According to HSE12, hexagonal AuSc$_3$Si$_2$Y$_3$ (P-62m) has a computed E$_{gap}$ of 0.00 eV.